Computed values

Task: estimate the r2SCAN result for In2Ga3O6N [R3m].
Answer: net magnetic moment 0.00 μB/atom

Q: What does r2SCAN give for LaAlWO6 [P312]?
A: The net magnetic moment is 0.00 μB/atom.

Task: estimate the r2SCAN result for WO₃ [P2/c].
Answer: net magnetic moment 0.00 μB/atom

Q: What does HSE06 give for RuOsIr₄Zn₂Ga₄Ge₄ [Pnn2]?
A: The theoretical least direct gap is 0.37 eV.

Q: What does r2SCAN, from the Fermi surface give for Be₂GaC [P-3m1]?
A: The mean plasma frequency is 7.16 eV.

Q: What does r2SCAN give for LiTiOF [Cc] (no spin)?
A: The density is 4.03 g/cm³, the cohesive energy is 5.02 eV/atom and the states at Fermi level is 0.378 per eV per atom.

Q: What does HSE06, on the structure from r2SCAN+U, of the electrons alone, at long wavelengths give for Na₅Mn₂AlF₁₂ [P2₁/c]?
A: The refractive index is 1.400 and the birefringence is 0.007.

Q: What does r2SCAN+rVV10 give for Ti₂TeO₆ [C2]?
A: The volume is 12.3 Å³/atom.

Q: What does r2SCAN give for MgTiB₄ [P6/mmm]?
A: The net magnetic moment is 0.00 μB/atom.

Q: What does r2SCAN give for the TaW₂B (111) surface [Pmmn]?
A: The surface energy is 3.45 J/m2.

Task: estimate the Boltzmann equation in PET-MAD, on a structure that the potential relaxed and DFT didn't result for CoAlO3 [R-3] (temperature: 300).
Answer: share of the lattice thermal conductivity that is tunnelling between modes at 300 K by the Boltzmann equation in a learned potential 0.70 %, share of the heat-carrying phonons' scattering that is by four-phonon collisions at 300 K by the Boltzmann equation in a learned potential 2.4 %, free path beyond which half of the heat is carried at 300 K by the Boltzmann equation in a learned potential 64.8 nm, lattice thermal conductivity along a at 300 K by the Boltzmann equation in a learned potential 36.12 W/(m K), lattice thermal conductivity along b at 300 K by the Boltzmann equation in a learned potential 36.12 W/(m K) and lattice thermal conductivity along c at 300 K by the Boltzmann equation in a learned potential 34.14 W/(m K)

Task: estimate the r2SCAN+U+rVV10 result for AlWO₄ [C2/m].
Answer: shear modulus 154 GPa and Young's modulus 388 GPa

Q: What does Meep, on r2SCAN with the gap of HSE06 give for Y₂Ag₇O₂Br₇Cl₂ [I4/mmm] (gap: HSE06, wavelength: 198, period: 103, width: 31, height: 154)?
A: The wire-grid extinction ratio at 198 nm is 43.5 dB and the wire-grid transmittance at 198 nm is 28 %.

Q: What does AMSET without the carriers' screening of phonons (r2SCAN's bands fitted to HSE06's, with spin-orbit coupling) give for LaY3Rh3PtSbTe3 [Amm2] (temperature: 600, bands: hse06, carriers: holes, doping: 19)?
A: The mobility of holes at 600 K by AMSET is 255 cm²/(V s), the mobility of holes at 600 K by AMSET along the second-best axis is 268 cm²/(V s), the share of polar phonons in the pure crystal's scattering of holes at 600 K is 97 %, the rate at which polar phonons scatter holes in the pure crystal at 600 K is 26.3 per ps, the mobility with 10¹⁹ holes per cm³ at 600 K by AMSET is 186 cm²/(V s) and the conductivity with 10¹⁹ holes per cm³ at 600 K by AMSET is 298 S/cm.

Task: estimate the r2SCAN result for Mg2ZrAlB8 [Pm].
Answer: net magnetic moment 0.00 μB/atom

Q: What does r2SCAN give for Mg3Sb2Se6 [C2/m]?
A: The formation energy is -0.85 eV/atom.

Task: estimate the r2SCAN result for the rock-salt GeS (311) surface (remark: perhaps lowered by a distortion).
Answer: surface energy 0.12 J/m2

Q: What does HSE06 give for ZnGa₂GeP₄ [I-4]?
A: The theoretical band gap is 1.69 eV.

Q: What does r2SCAN+rVV10 give for RuTeS [P213]?
A: The bulk modulus is 146 GPa.

Task: estimate the r2SCAN result for the ScTaO₄ (100) surface [Cmmm].
Answer: surface energy 0.65 J/m2

Q: What does r2SCAN, from the optical spectrum give for Al₁₀Si₂P₇ [I-4m2]?
A: The plasma energy of the free electrons is 2.10 eV.

Q: What does HSE06 give for InTa(CN₂)F₄ [I-4m2]?
A: The net magnetic moment is 0.00 μB/atom.

Q: What does r2SCAN give for ZnNi(BO3)2 [R-3]?
A: The theoretical least direct gap is 1.52 eV.

Task: estimate the r2SCAN result for ScSnS₃ [R-3] (temperature: 300, carriers: holes, doping: 19).
Answer: mobility of holes at 300 K by AMSET along the second-best axis 5 cm²/(V s), share of polar phonons in the pure crystal's scattering of holes at 300 K 89 %, rate at which polar phonons scatter holes in the pure crystal at 300 K 168.0 per ps, mobility with 10¹⁹ holes per cm³ at 300 K by AMSET 14 cm²/(V s), conductivity with 10¹⁹ holes per cm³ at 300 K by AMSET 22 S/cm and peak power factor with holes at 300 K by AMSET along the best axis 59.5 μW/(cm K²)

Task: estimate the r2SCAN+U result for NiPd3O4 [Fmmm].
Answer: volume 12.1 Å³/atom

Task: estimate the HSE06 result for Li₂BeSiS₄ [I-4].
Answer: net magnetic moment 0.00 μB/atom

Task: estimate the perturbation theory (r2SCAN) result for BaMgHgSb₂ [Pnma] (temperature: 600, bands: hse06, carriers: electrons, doping: 19).
Answer: electronic permittivity, as AMSET was given it 14.4

Q: What does r2SCAN give for CrNi [P4/mmm]?
A: The bulk modulus is 159 GPa.

Q: What does HSE06 give for Mn₂Be₆SnAs₆ [P-31m]?
A: The theoretical band gap is 0.60 eV.

Task: estimate the r2SCAN result for the CuNi₃O₇ (-111) surface [P-1].
Answer: surface energy 0.90 J/m2

Task: estimate the Boltzmann equation in PET-MAD, on a structure that the potential relaxed and DFT didn't result for Be₃Se₂S [I-4m2] (temperature: 300).
Answer: share of the lattice thermal conductivity that is tunnelling between modes at 300 K by the Boltzmann equation in a learned potential 0.20 %, share of the heat-carrying phonons' scattering that is by four-phonon collisions at 300 K by the Boltzmann equation in a learned potential 5.0 %, free path beyond which half of the heat is carried at 300 K by the Boltzmann equation in a learned potential 215.5 nm, lattice thermal conductivity along a at 300 K by the Boltzmann equation in a learned potential 80.27 W/(m K), lattice thermal conductivity along b at 300 K by the Boltzmann equation in a learned potential 80.27 W/(m K) and lattice thermal conductivity along c at 300 K by the Boltzmann equation in a learned potential 49.62 W/(m K)

Task: estimate the r2SCAN result for the AgZn₃AuO₅ (100) surface [Cm] (remark: may be polar).
Answer: surface energy 0.90 J/m2